the gas-phase reaction GaMe(NH2)2 → Ga(NH2)2 + Me by a collision-limit estimate on ωB97M-V//PBE0-D3(BJ) (remark: not checked against measurements; a structure keeps a stray imaginary mode) → log10 of the upper-bound first-order rate constant (s⁻¹) in the high-pressure limit at 200 °C -19.2, log10 of the upper-bound first-order rate constant (s⁻¹) in the high-pressure limit at 300 °C -12.8, log10 of the upper-bound first-order rate constant (s⁻¹) in the high-pressure limit at 400 °C -8.3